GFN1-xTB (tight binding) gives Co2Ni2GeSi3 (space group Pm, No. 6) (-1% uniaxial strain along [001]) an energy relative to the unstrained cell of 0.471 meV/atom and a uniaxial stress, positive in tension of -1.027 GPa.
PBEsol gives B1 zinc oxide (+2% uniaxial strain along [110], other dimensions held) an energy relative to the unstrained cell of 3.101 meV/atom and a uniaxial stress, positive in tension of 5.387 GPa.
LDA predicts that KRbSn2O3 (space group R-3m) (+0.8% biaxial strain in the (0001) plane) has an energy relative to the unstrained cell of 0.717 meV/atom and a mean in-plane stress, positive in tension of 0.889 GPa.
MACE-MPA-0 (machine-learned potential) gives CuFe2Co2Ni7 (space group P-4m2) (+1.12% shear strain between [110] and [001]) an energy relative to the unstrained cell of 0.575 meV/atom and a shear stress of 1.471 GPa.
SevenNet-0 (machine-learned potential) predicts that HfZrGe2O8 (space group I-4, No. 82) (-2.25% biaxial strain in the (001) plane, other dimensions held) has an energy relative to the unstrained cell of 18.98 meV/atom and a mean in-plane stress, positive in tension of -13.32 GPa.
PBEsol predicts that AgAuS (space group Fddd, No. 70) (+2.4% biaxial strain in the (001) plane, other dimensions held) has an energy relative to the unstrained cell of 10.35 meV/atom and a mean in-plane stress, positive in tension of 3.292 GPa.
MACE-MPA-0+D3(BJ) (machine-learned potential) gives In3GaAl2N6 (space group P3m1, No. 156) (-3% uniaxial strain along [0001]) an energy relative to the unstrained cell of 8.188 meV/atom and a uniaxial stress, positive in tension of -6.332 GPa.
GFN1-xTB (tight binding) gives SnSi7 (space group Pm, No. 6) (-0.5% biaxial strain in the (001) plane) an energy relative to the unstrained cell of 0.445 meV/atom and a mean in-plane stress, positive in tension of -0.611 GPa.
PET-MAD-S 1.6 (machine-learned potential) gives TaNbAl6 (space group C2/m) (+3.6% biaxial strain in the (001) plane, other dimensions held) an energy relative to the unstrained cell of 35.73 meV/atom and a mean in-plane stress, positive in tension of 9.382 GPa.
bond-order (force field) predicts that CdZn3Te4 (space group P3m1) (+1.2% biaxial strain in the (0001) plane) has an energy relative to the unstrained cell of 1.965 meV/atom and a mean in-plane stress, positive in tension of 0.889 GPa.
PBE+D3(BJ) predicts that V2Mo2O11 (space group R-3m, No. 166) (-0.5% uniaxial strain along [0001]) has an energy relative to the unstrained cell of 0.044 meV/atom and a uniaxial stress, positive in tension of -0.206 GPa.
PBE+D3(BJ) gives InGa3Se3S (space group P3m1, No. 156) (+4.5% uniaxial strain along [1-100], other dimensions held) an energy relative to the unstrained cell of 12.43 meV/atom and a uniaxial stress, positive in tension of 3.427 GPa.
PET-OMAD-S+D3(BJ) (machine-learned potential) predicts that Al2InGaO6 (space group R3, No. 146) (-1.6% uniaxial strain along [11-20]) has an energy relative to the unstrained cell of 2.408 meV/atom and a uniaxial stress, positive in tension of -4.967 GPa.
GFN1-xTB (tight binding) predicts that hexagonal close-packed silver (+3% biaxial strain in the (0001) plane) has an energy relative to the unstrained cell of 11.89 meV/atom and a mean in-plane stress, positive in tension of 3.340 GPa.
LDA gives HgZnS2 (space group P3m1, No. 156) (-1.6% biaxial strain in the (0001) plane) an energy relative to the unstrained cell of 4.069 meV/atom and a mean in-plane stress, positive in tension of -1.802 GPa.
PBE predicts that SiGe (space group Pmma, No. 51) (-3% biaxial strain in the (010) plane, other dimensions held) has an energy relative to the unstrained cell of 24.84 meV/atom and a mean in-plane stress, positive in tension of -6.388 GPa.